First-principles data

Rb2CdGeTe4 (I-42m)
functional: r2SCAN+rVV10
energy separation ΔE to the next valence band: 0.00 eV

Rb3GeCl7 (P4/mbm)
functional: r2SCAN+rVV10
energy separation ΔE to the next valence band: 0.00 eV

Na3La2TmTe6 (No. 12)
functional: r2SCAN+rVV10
energy separation ΔE to the next valence band: 0.00 eV

NbAsO4 (P-1)
functional: DFT (r2SCAN)
energy separation ΔE to the next valence band: 0.28 eV

C12H14O3 (No. 2)
functional: r2SCAN+rVV10
energy separation ΔE to the next valence band: 0.02 eV

MgHgO2 (No. 166)
functional: DFT (r2SCAN)
energy separation ΔE to the next valence band: 0.00 eV

half-Heusler TiPtSn (F-43m)
functional: DFT (r2SCAN)
energy separation ΔE to the next valence band: 0.00 eV

AgMgF3 (No. 62)
functional: DFT (r2SCAN)
energy separation ΔE to the next valence band: 0.00 eV

K2TlYF6 (R3)
functional: DFT (r2SCAN)
energy separation ΔE to the next valence band: 1.56 eV

RbSrAsCl6 (No. 149)
functional: r2SCAN+rVV10
energy separation ΔE to the next valence band: 0.82 eV

C24H30N8O6S2 (P-1)
functional: r2SCAN+rVV10
energy separation ΔE to the next valence band: 0.27 eV

LiCa7Ge3H3 (Pnma)
functional: DFT (r2SCAN)
energy separation ΔE to the next valence band: 0.00 eV

YCuS2 (No. 113)
functional: DFT (r2SCAN)
energy separation ΔE to the next valence band: 0.00 eV

C28H24N2S2 (P-1)
functional: r2SCAN+rVV10
energy separation ΔE to the next valence band: 0.30 eV

RhPBr2 (No. 156)
functional: r2SCAN+rVV10
energy separation ΔE to the next valence band: 0.00 eV

BaLaCdNbO6 (P1)
functional: DFT (r2SCAN)
energy separation ΔE to the next valence band: 0.11 eV

SrZnOTe (No. 36)
functional: DFT (r2SCAN)
energy separation ΔE to the next valence band: 0.20 eV

NaTb(SO4)2·H2O (No. 152)
functional: DFT (r2SCAN)
energy separation ΔE to the next valence band: 0.00 eV

SbAsTeSe2 (R3m)
functional: r2SCAN+rVV10
energy separation ΔE to the next valence band: 1.33 eV

LiRhSnO4 (No. 74)
functional: DFT (r2SCAN)
energy separation ΔE to the next valence band: 0.02 eV

Pr3ReO8 (No. 14)
functional: DFT (r2SCAN)
energy separation ΔE to the next valence band: 0.00 eV

BaAgAs (No. 187)
functional: r2SCAN+rVV10
energy separation ΔE to the next valence band: 0.00 eV

BiCuGe2O6 (C2/c)
functional: DFT (r2SCAN)
energy separation ΔE to the next valence band: 0.00 eV

RbRh(SO4)2 (No. 12)
functional: DFT (r2SCAN)
energy separation ΔE to the next valence band: 0.22 eV

K2Ca2WO6 (No. 12)
functional: DFT (r2SCAN)
energy separation ΔE to the next valence band: 0.20 eV

YRhH6 (No. 166)
functional: DFT (r2SCAN)
energy separation ΔE to the next valence band: 0.00 eV

CaGaNbO5 (No. 15)
functional: DFT (r2SCAN)
energy separation ΔE to the next valence band: 0.11 eV

Mg2TiO4 (Pbam)
functional: DFT (r2SCAN)
energy separation ΔE to the next valence band: 0.17 eV

InGa7As8 (F-43m)
functional: DFT (r2SCAN)
energy separation ΔE to the next valence band: 0.00 eV

La3NS3 (Pnma)
functional: DFT (r2SCAN)
energy separation ΔE to the next valence band: 0.00 eV

CsCuS4 (P-1)
functional: r2SCAN+rVV10
energy separation ΔE to the next valence band: 0.01 eV

LiPtIO6 (No. 163)
functional: DFT (r2SCAN)
energy separation ΔE to the next valence band: 0.00 eV